{"formula": "AgCu8In3", "sg": "P3m1", "xc": "r²SCAN", "length of lattice vector a [Å]": 5.004, "cell length c [Å]": 7.916}
{"formula": "Mn3Co2IrSi6", "sg": "C2/m", "xc": "r2SCAN+rVV10", "remark": "doubtful: it includes the strain energy of another functional's geometry", "formation energy per atom [eV/atom]": -0.35}
{"formula": "YO2", "sg": "C2/m", "case": "(0 1 0)-oriented surface, 5.6 Å film", "xc": "r²SCAN", "CBM depth below vacuum [eV]": 1.09}
{"formula": "Fe6Pt2PdNi", "sg": "P4mm", "xc": "optB88-vdW", "density of states within about 0.4 eV of the Fermi energy [states/eV per atom]": 0.903, "near-EF spin polarization [%]": -48.86, "largest single-site spin moment (m_max) [μ_B]": 2.935}
{"formula": "Mn2V3O8", "sg": "C2/m", "case": "neutral Mn-on-vanadium antisite (Mn(V)) (site 1 of 2), 26-atom cell", "xc": "r2SCAN+rVV10", "near-EF spin polarization [%]": 98.64, "M_tot per cell [μ_B]": 28, "largest single-site spin moment (m_max) [μ_B]": 4.239}
{"formula": "Nb2In5", "sg": "P4/mbm", "case": "(1 0 0)-oriented surface, 15.0 Å film", "xc": "HSE06", "density of states within about 0.2 eV of the Fermi energy [states/eV per atom]": 0.481}
{"formula": "Cs4SeSO6", "sg": "P3m1", "xc": "SevenNet-l3i5 (machine-learned potential)", "G_VRH [GPa]": 4.57, "E_VRH [GPa]": 12.65, "frequency of the highest optical mode at Γ in the computed cell [1/cm]": 850.5, "ΔE_mix vs. P-3m1 Cs2SO3 and P-3m1 Cs2SeO3 [meV/atom]": 5.185, "νH": 0.383, "speed of sound (longitudinal, polycrystalline) [km s⁻¹]": 2.441}
{"formula": "Sn3Si3C4Ge2", "sg": "Cm", "case": "neutral Sn vacancy (V(Sn)) (next to 4 C), 36-atom cell", "xc": "r²SCAN", "mean outward displacement of first-shell atoms from the defect site [Å]": 0.343, "max. displacement of host atoms [Å]": 0.352}